First-principles data

Formula; Symmetry; Functional; States at the Fermi level [per eV per atom]
La3Sc2Se7; C2/m; r2SCAN+rVV10; 0.14
CaNiRh2B; P4/mmm; DFT-r2SCAN; 0.52
Ca12MgAg5; Immm; DFT-r2SCAN; 0.84
FrKTe4; P4/mmm; r2SCAN+rVV10; 0.27
ZrTa2Te6; C2/m; r2SCAN+rVV10; 0.61
Y2MnSn2; C2/m; DFT-r2SCAN; 0.30
LaMg3Zn; P21/m; DFT-r2SCAN; 0.75
MgCo6As2P2; Amm2; DFT-r2SCAN; 0.43
TaCoIrCu; F-43m; DFT-r2SCAN; 0.41
La2FeRuSi2; P-4m2; DFT-r2SCAN; 0.66
La2Zn2Al3; C2/m; DFT-r2SCAN; 0.43
MgMnAl9; P63/mmc; DFT-r2SCAN; 0.48
Y2Au3Ga; Pmm2; DFT-r2SCAN; 0.46
CoAl2; P-62m; DFT-r2SCAN; 0.31
YbHfP2; R-3m; DFT-r2SCAN; 0.39
PaFeSi; Cmcm; DFT-r2SCAN; 0.66